Within PBE, a free-standing 2D crystal of molybdenum(IV) telluride (-2.4% biaxial strain in its plane) is found to have a strain energy per atom of 14.70 meV atom⁻¹ and a mean in-plane stress (σxx + σyy)/2 (negative in compression) of -2.714 N/m.

Ge1 Si5 (P3m1, No. 156) (-2% biaxial strain in the (0001) plane) was studied in GFN1-xTB (tight binding), where its strain energy per atom equals 10.51 meV atom⁻¹ and its average in-plane stress (σxx + σyy)/2 (tensile > 0) equals -3.878 GPa.

A free-standing 2D crystal of Ge1 In2 Te4 (+1.5% biaxial strain in its plane) was studied in PET-MAD-S 1.6 (machine-learned potential), where its strain energy per atom equals 3.696 meV atom⁻¹ and its mean in-plane stress (σxx + σyy)/2 (negative in compression) equals 1.716 N/m.

Cd5 S6 Zn1 (P3m1, No. 156) (-0.5% biaxial strain in the (0001) plane) was studied in PBE, where its strain energy per atom equals 0.307 meV atom⁻¹ and its average in-plane stress (σxx + σyy)/2 (tensile > 0) equals -0.465 GPa.

CuGa5Se8 (P-42m) (-3.6% uniaxial strain along [110]) was studied in PET-MAD-S 1.6 (machine-learned potential), where its strain energy per atom equals 8.773 meV atom⁻¹ and its uniaxial stress σ (positive in tension) equals -3.305 GPa.

η2-AlCu (C2/m) (-2.4% biaxial strain in the (001) plane) was studied in PET-OMat-S (machine-learned potential), where its strain energy per atom equals 11.04 meV atom⁻¹ and its average in-plane stress (σxx + σyy)/2 (tensile > 0) equals -5.392 GPa.

O4 Si1 Sn1 (P2, No. 3) (+1.6% biaxial strain in the (010) plane) was studied in MACE-MPA-0 (machine-learned potential), where its strain energy per atom equals 1.827 meV atom⁻¹ and its average in-plane stress (σxx + σyy)/2 (tensile > 0) equals 1.183 GPa.

Ir1 O8 Ru1 Sr4 (C2/m, No. 12) (-3% biaxial strain in the (010) plane) was studied in SevenNet-0 (machine-learned potential), where its strain energy per atom equals 15.55 meV atom⁻¹ and its average in-plane stress (σxx + σyy)/2 (tensile > 0) equals -6.083 GPa.

Within PBE, Al4 W1 (Cm, No. 8) (-1% biaxial strain in the (010) plane) is found to have a strain energy per atom of 2.755 meV atom⁻¹ and an average in-plane stress (σxx + σyy)/2 (tensile > 0) of -2.723 GPa.

rock-salt zirconium(III) nitride (+3% biaxial strain in the (001) plane) was studied in MACE-MPA-0 (machine-learned potential), where its strain energy per atom equals 32.77 meV atom⁻¹ and its average in-plane stress (σxx + σyy)/2 (tensile > 0) equals 13.21 GPa.

A free-standing 2D crystal of cobaltous bromide (+3% biaxial strain in its plane) was studied in SevenNet-l3i5 (machine-learned potential), where its strain energy per atom equals 11.69 meV atom⁻¹ and its mean in-plane stress (σxx + σyy)/2 (negative in compression) equals 1.492 N/m.

Within MACE-MPA-0 (machine-learned potential), Al2 Mg1 (Fd-3m, No. 227) (-0.75% biaxial strain in the (001) plane) is found to have a strain energy per atom of 0.506 meV atom⁻¹ and an average in-plane stress (σxx + σyy)/2 (tensile > 0) of -0.579 GPa.

double perovskite Cs2AgInF6 (Fm-3m, No. 225) (-1.5% uniaxial strain along [001]) was studied in PBEsol, where its strain energy per atom equals 1.099 meV atom⁻¹ and its uniaxial stress σ (positive in tension) equals -0.674 GPa.

Within PET-OMat-S+D3(BJ) (machine-learned potential), Mo1 S2 Se2 W1 (P3m1, No. 156) (+2% biaxial strain in the (0001) plane) is found to have a strain energy per atom of 11.04 meV atom⁻¹ and an average in-plane stress (σxx + σyy)/2 (tensile > 0) of 4.642 GPa.

Within SevenNet-l3i5 (machine-learned potential), C2 Si1 Ta1 (P3m1, No. 156) (-1.2% uniaxial strain along [0001]) is found to have a strain energy per atom of 1.334 meV atom⁻¹ and a uniaxial stress σ (positive in tension) of -2.889 GPa.

Within PBEsol, titanium orthosilicate (P2, No. 3) (+0.8% uniaxial strain along [010]) is found to have a strain energy per atom of -0.018 meV atom⁻¹ and a uniaxial stress σ (positive in tension) of 0.248 GPa.

PdAuSn8 (C222) (+1.5% biaxial strain in the (001) plane, other dimensions held) was studied in PET-OMat-S (machine-learned potential), where its strain energy per atom equals 3.787 meV atom⁻¹ and its average in-plane stress (σxx + σyy)/2 (tensile > 0) equals 1.531 GPa.

Within r2SCAN, alpha-quartz silicon(IV) oxide (P3221, No. 154) (+0.8% biaxial strain in the (0001) plane) is found to have a strain energy per atom of 0.205 meV atom⁻¹ and an average in-plane stress (σxx + σyy)/2 (tensile > 0) of 0.752 GPa.

Within PET-MAD-S 1.6 (machine-learned potential), InGaAl2N4 (Pm) (+2.4% biaxial strain in the (010) plane, other dimensions held) is found to have a strain energy per atom of 18.67 meV atom⁻¹ and an average in-plane stress (σxx + σyy)/2 (tensile > 0) of 10.02 GPa.

Co2 Fe3 Rh1 (Pmma, No. 51) (+1.6% uniaxial strain along [001]) was studied in MACE-MPA-0 (machine-learned potential), where its strain energy per atom equals 1.345 meV atom⁻¹ and its uniaxial stress σ (positive in tension) equals 2.112 GPa.

C4 Hf4 O1 Zr1 (R3m, No. 160) (-0.8% uniaxial strain along [1-100]) was studied in MACE-MPA-0 (machine-learned potential), where its strain energy per atom equals 1.089 meV atom⁻¹ and its uniaxial stress σ (positive in tension) equals -3.492 GPa.

orthorhombic caesium lead bromide (+1.2% biaxial strain in the (001) plane) was studied in PET-OMAD-S (machine-learned potential), where its strain energy per atom equals 0.819 meV atom⁻¹ and its average in-plane stress (σxx + σyy)/2 (tensile > 0) equals 0.279 GPa.

monoclinic AlNbO4 (C2/m) (+4.5% biaxial strain in the (100) plane) was studied in PBE, where its strain energy per atom equals 41.62 meV atom⁻¹ and its average in-plane stress (σxx + σyy)/2 (tensile > 0) equals 11.47 GPa.

barium hexafluorostannate (R-3, No. 148) (+0.75% biaxial strain in the (0001) plane) was studied in PET-OMAD-S (machine-learned potential), where its strain energy per atom equals 0.419 meV atom⁻¹ and its average in-plane stress (σxx + σyy)/2 (tensile > 0) equals 0.600 GPa.